crystal, symmetry, system, functional, remark, result
amorphous GaZnO_x (Ga/Zn = 1/1), -, "O atom (neighbours Ga at 1.89 Å (which has 4 O), Ga at 1.90 Å (4 O), Zn at 2.14 Å (4 O), Zn at 2.28 Å (5 O)), undefected host, quenched structure no. 4, broadening width 1 eV, energies corrected to reproduce the experimental peak in ZnO", LAK with a full core hole on r2SCAN geometries, not checked against measurements; a learned potential made the glass, oxygen K-edge photoabsorption cross section at peak 1 of 2 1.53 Mb; cross section at the 2nd of 2 maxima in the O K-edge NEXAFS 0.93 Mb
sapphire (aluminum(III) oxide), -, "magnesium at the aluminum position complexed with magnesium at the aluminum position, spin-1/2 center with charge -1 and roughly C1 symmetry", r2SCAN on HSE06 geometries, -, net unpaired spin on all aluminum atoms combined -0.01 electrons; net unpaired spin on all magnesium atoms combined 0.00 electrons; net unpaired spin on all oxygen atoms combined 1.01 electrons
4H-carborundum, -, "germanium at the silicon position complexed with a carbon vacancy defect, hk configuration, Si(h) and C(k) sites, total magnetic moment 1 μ_B for q = +1 and 0 μ_B for q = 0", DD-r2SCAN + one-dimensional multiphonon theory with HSE06 coupling, "a lower electronic state was found; from an extrapolated curve; other routes probably dominate; such values missed their lab check badly, and real capture can be far faster", electron capture cross section by direct multiphonon emission at 300 K for the defect in charge state +1 3.9e-18 cm²
"V_Si with 4 H atoms added, near the interface of Si₂N₂O on Si(001)", -, at a depth of 3.5 Å in the Si from interface 1, r2SCAN, one site in one model; a nearby site is lower; a lower state of another sort isn't counted; a broken-symmetry spin state; not checked against measurements, "binding energy vs. 4 free H atoms (bound if > 0), Fermi energy at the conduction-band minimum of Si 12.73 eV"
Si, Fd-3m, "interstitial Ge at the perfect 60° dislocation, Burgers vector 1/2⟨110⟩, line along ⟨110⟩, glide plane (111), core structure: glide set, with a 5/7 ring and its core atoms paired along the line, one defect per 15.4 Å of line", r2SCAN, -, "shortest interatomic distance to Ge at the core in charge state 0 2.39 Å; q_Löwdin(Ge) at the dislocation core, defect charge q = 0 -0.13 e; lowest-energy site to core center distance (q = 0) 1.3 Å; excess Voronoi volume, in the undecorated dislocation core, of the lowest-energy site for defect charge 0 2.4 %"
gas-phase silyl group transfer between VOCl₃ and SiHCl₃ producing VO(SiCl₃)Cl₂ and HCl, -, -, PW6B95-D3(BJ)//ωB97X-D3(BJ), not checked against measurements, singlet TS enthalpy relative to isolated reactants (T = 298 K) 162.9 kJ/mol
reaction Ru(CH3)Cp(CO)2* → Ru(cyclo[CCHCHCHCH])(CH3)(CO)2* + H* on Ru(0001) precovered with 6.3 CH3 per nm², -, in-plane cell area 1.59 nm², harmonic transition-state theory on optB88-vdW//rev-vdW-DF2, "the same calculation in rev-vdW-DF2 missed its lab check on clean surfaces' barriers; the layer rearranges into a higher form than its reference, and a lower one may exist; the search may have missed a lower arrangement of the layer; may be too fast, as any rise to the separated fragments isn't counted", log10 of the forward rate coefficient in s⁻¹ at 200 °C 8.1; log10 of the forward rate coefficient in s⁻¹ at 300 °C 9.0; log10 of the forward rate coefficient in s⁻¹ at 400 °C 9.6
amorphous In-Ga-Zn oxide (In:Ga:Zn = 1:4:1), -, "O atom (bonded to 3 Ga; 2.78 Å from the defect) at an O vacancy holding one H (charge +1; as H on metal; the missing O was bonded to 1 In and 2 Ga; nearest metals Ga at 2.1 Å, In at 2.5 Å, Ga at 2.6 Å, Ga at 3.2 Å and Ga at 3.4 Å)", r2SCAN, "not checked against measurements; a learned potential made the glass; without the cell's charged background, about 0.2 eV higher per unit of positive charge; with the core hole its sign may differ", "initial-state O 1s core-level shift (CLS) from the mean O binding energy in the defect-free film -0.24 eV; O 1s binding energy shift without final-state effects, relative to the same atom in the absence of the defect 0.12 eV"
cubic Y2O3, Ia-3, "vacancy of Y, on the Y site with 6 O neighbours at a mean 2.28 Å, net spin 1 μB at charge -2 and 0 μB at charge -3", HSE06, one charge is never the lowest (negative U); such values missed their lab check, "PL FWHM (0 K, electron capture, initial charge -2) 0.57 eV"
S substituting for Si at the coincidence interface of tetragonal MoSi2(110) with two sheets of graphene, -, "one solute atom per 0.71 nm², matched at 4:13 surface cells, rotated by 13.9°, graphene strained by 2.1% and 1.8%", r2SCAN+rVV10, "not checked against measurements; an idealized interface, with no sites tried inside the graphene", energy to move a solute from a substitutional site in bulk MoSi₂ to the MoSi₂ fracture surface (negative if bound) -2.56 eV
gas-phase silyl group transfer between SiF₄ and SiH₂Cl₂ producing SiHCl₂SiF₃ and HF, -, -, ωB97X-D3(BJ), -, Si-Si distance (new bond in the first product) 2.32 Å; Si-Si Mayer bond order (new bond in the first product) 0.90; Hirshfeld charge of the reaction-site Si atom in the first product 0.49 e; interatomic distance R(H-F) of the newly created bond in the second product 0.93 Å; second-product Mayer bond order for the newly created H–F bond 0.97
tetragonal strontium titanium trioxide, "I4/mcm, No. 140", "tungsten at the titanium position, overall spin moment 0 μB when the defect charge is +2, 1 μB when it is +1", r2SCAN, one charge would lose its carrier to a band; depends on the cell's size; may include a distortion of the host itself; such energies were too low in their lab check, "E_abs for electron photoemission to the conduction band from q = +1 (vertical) 0.26 eV; Eem for hole capture at q = +1 (vertical, if radiative) 2.04 eV"
CaAg₂, "Imma, No. 74", -, RPBE, not checked against measurements, AFS (sum of spin-up and spin-down) 19.5 Å⁻²; average Fermi velocity 8.29 ×10⁵ m/s; density of states at the Fermi level 0.378 states/(eV atom)
amorphous In-Zn oxide (In:Zn = 1:3), -, "Zn atom (neighbours O at 1.86, 1.94, 1.97 and 2.06 Å; nearest metal In at 2.96 Å; 2.44 Å from the defect) at interstitial H (charge +1; as a hydroxyl; nearest metals Zn at 2.4 Å, Zn at 2.4 Å, Zn at 2.6 Å, Zn at 2.6 Å and In at 2.6 Å)", HSE06 ΔSCF on r2SCAN geometries, "not checked against measurements; a learned potential made the glass; without the cell's charged background, about 0.2 eV higher per unit of positive charge", ΔEB(Zn 2p) with respect to the pristine-film Zn average 0.15 eV
gas-phase ion-pair formation e⁻ + AlCl2(hmds) → AlCl(hmds)⁺ (rearranged) + Cl⁻ + e⁻, -, hmds: bis(trimethylsilyl)amido, ωB97M-V//ωB97X-D3(BJ), not checked against measurements, thermochemical threshold at 0 K 7.46 eV
indium gallium zinc oxide, "P2/m, No. 10", "tungsten at the indium position complexed with an oxygen self-interstitial, ordered-cation cell, In site, coordination number 6 (O), d_avg = 2.19 Å, M = 1 μB (q = +2), M = 0 μB (q = +1), metastable at q = +2", DD-r2SCAN, one charge is never the lowest (negative U); such values missed their lab check, "PL FWHM (0 K, electron capture, initial charge +2) 0.50 eV"
ordered Hf₀.₅Zr₀.₅O₂, "Pc, No. 7", "gallium at the hafnium position complexed with tantalum at the hafnium position, polar orthorhombic phase, alternating Hf/Zr (001) layers, charge state -2", r2SCAN, such values missed their lab check, "O 1s XPS binding energy shift from the pristine host (initial-state approximation, one atom 5.9 Å away from the defect center) -0.45 eV"
Zn_2 cluster on monolayer WS₂, -, "best structure from the search, no reaction with the substrate", r2SCAN+rVV10, this method missed its lab check, energy released per atom when isolated adatoms aggregate into the cluster (positive if exothermic) 0.10 eV; dissociation energy for loss of one atom as an isolated adatom 0.20 eV; energy per atom relative to the bulk metal 1.42 eV; binding energy per atom relative to free atoms (positive = bound) 0.27 eV
"fluorinated monoclinic HfO₂(001) with 7.6 bridging F/nm², after adsorption of 1.9 HF/nm²", -, "reaction HF(g) → HF(surface, split or whole), surface area of 1.05 nm² per cell", rev-vdW-DF2//r2SCAN+rVV10, not checked against measurements; the starting surface has a lower form, "coverage-averaged reaction energy, 0 → this coverage -1.55 eV; mean reaction energy between 0.9 nm⁻² and this coverage -1.67 eV"
Pt substituting for Ru in amorphous Ru₃₇Ta₃₇N₂₆, -, site-averaged, r2SCAN, not checked against measurements; a learned potential made the glass; only 2 sites gave a value, "ΔE_sub, reference: bulk Pt, bulk Ru -0.39 eV"
polar orthorhombic (Pca21) Hf0.5Zr0.5O2 with Al on 6.25% of the cation sites and H on 3.12% of the anion sites, -, "stress-free, one quasi-random Hf15Zr15Al2O62H2 cell", r2SCAN+rVV10, not checked against measurements, "VRH bulk modulus 210 GPa; isotropic aggregate shear modulus, (GV + GR)/2 103 GPa"
bare β-Ga2O3(010), -, "O atom (in C4H10AlO; bonded to C and Al, and to Ga of the surface) of reacted AlMe2(OiPr) (split into C4H10AlO (on Ga and O) and CH3 (on Ga)), coverage 0.73 per nm²", HSE06 ΔSCF on r2SCAN+rVV10 geometries, "its lab check passed, but had no case like this; the surface is metastable, as it has a lower form; other products may be lower", "O 1s binding energy (referenced to the vacuum level of the adsorbate-free surface, calibrated to one measured line) 537.31 eV; ΔBE(O 1s) vs. the substrate peak 1.02 eV"
Cu, Fm-3m, "cleavage through a sheet of interstitial B in the (100) plane, 3.92 B per nm² or 1 per 4 primitive cells of the plane, neutral cell, cut between atomic planes 1.79 Å apart", r2SCAN, -, traction at a rigid opening displacement of 2.2 Å 3.67 GPa
ordered ZnSe₀.₂₅S₀.₇₅, "P4̄3m, No. 215", "gadolinium at the zinc position, ordered alloy", HSE06, this method missed its lab check, highest stable charge q 1 e; minimum stable charge q_min 0.00 e
W(CO)₆ on a Ge(100)-(2×1) slab whose dimer atoms each carry one H, -, "non-dissociative adsorption, θ = 0.78 nm⁻²", HSE06-D3//r2SCAN+rVV10, not checked against measurements, E_ads (negative for stable adsorption) -0.61 eV
dissociation of adsorbed SiH(CH₃)₃ to adsorbed Si(CH₃)₃ and H on Mo(110) with 2.3 preadsorbed acetylacetonate ligands per nm², -, "1.75 nm² cell, acac: acetylacetonate", r2SCAN+rVV10//rev-vdW-DF2, the same calculation in rev-vdW-DF2 missed its lab check on clean surfaces' barriers; the layer has a lower arrangement that the search missed, energy barrier for the surface reaction from the adsorbed initial state 0.43 eV; transition-state energy relative to the gas-phase reactant -0.04 eV
amorphous In-Ga-Zn oxide (In:Ga:Zn = 5:1:3), -, "H atom (of a hydroxyl; nearest O at 0.987 and 1.89 Å; its O has Zn at 2.06 Å (which has 4 O), Zn at 2.09 Å (4 O), In at 2.27 Å (4 O)) at an O vacancy holding two H (charge +2; as one H on metal and a hydroxyl; the missing O was bonded to 2 In, 1 Ga and 1 Zn; nearest metals In at 2.2 Å, Zn at 2.2 Å, In at 2.3 Å, Ga at 2.3 Å and In at 3.4 Å)", LAK on r2SCAN geometries, "such values missed their lab check, which had only other elements; a learned potential made the glass", ²H quadrupolar coupling constant (C_Q) 0.233 MHz; ηQ 0.02
α-cristobalite SiO₂(101) surface with 4.9 single silanol groups per nm², -, "band of the rock of CH3 bonded to N (mixed with the antisymmetric N-C stretch of CH3 bonded to N; the 3rd highest in wavenumber of 3 such; 6 modes per cell) at the reacting site after the step Ge-O-H* + Hf(NMe2)4 → Ge-O-Hf(NMe2)3* + HNMe2 (earlier: GeCl4 binds at O-H and loses Cl as HCl, then H2O replaces the grafted group's Cl with OH, releasing HCl (three times)), in-plane cell area of 1.6 nm²", r2SCAN+rVV10, such values missed their lab check in r2SCAN+rVV10; the product may have lower forms, lowest harmonic frequency in the band 1070 cm^-1; highest harmonic normal-mode frequency within the band 1109 cm^-1
Mg-doped monoclinic HfO₂ (P21/c) with Mg on 6.25% of cation sites and charge-compensating vacancies on 3.12% of O sites, -, "lattice-matched to the polar phase's (111) plane under 0% biaxial strain, own minimum-energy orientation, cation disorder from a single Hf₃₀Mg₂O₆₂ SQS", LDA, not checked against measurements; the monoclinic phase is strongly distorted, relative energy with respect to the ferroelectric Pca2_1 film 41.9 meV per formula unit
amorphous InGaO_x (In/Ga = 1/2), -, "O atom (bonded to 1 In and 2 Ga; 3.89 Å from the defect) at interstitial H (charge +1; as a hydroxyl; nearest metals Ga at 2.6 Å, Ga at 2.6 Å, Ga at 2.7 Å, Ga at 3.1 Å and In at 3.3 Å)", HSE06 on r2SCAN geometries, such values missed their lab check; a learned potential made the glass; includes a lasting rearrangement of the glass, ¹⁷O quadrupole coupling constant (C_Q) 5.39 MHz
amorphous InGaO_x (In/Ga = 1/5), -, "Ga atom (bonded to 4 O; 3.87 Å from the defect) (the lower in coupling of 2 such) at an O vacancy (charge +2; the missing O was bonded to 3 Ga; nearest metals Ga at 1.8 Å, Ga at 1.9 Å, Ga at 3.3 Å, Ga at 3.5 Å and Ga at 3.6 Å)", LAK on r2SCAN geometries, such values missed their lab check; a learned potential made the glass; includes a lasting rearrangement of the glass, quadrupole interaction constant C_Q of the ⁷¹Ga nucleus -24.0 MHz
amorphous GaZnO_x (Ga/Zn = 1/2), -, "O atom (bonded to 2 Ga and 1 Zn; 2.74 Å from the defect) at an O vacancy (charge +2; the missing O was bonded to 1 Ga and 2 Zn; nearest metals Zn at 1.7 Å, Ga at 2.6 Å, Zn at 3.1 Å, Zn at 3.2 Å and Ga at 3.3 Å)", HSE06 on r2SCAN geometries, such values missed their lab check; a learned potential made the glass, ¹⁷O quadrupole coupling constant (C_Q) 3.40 MHz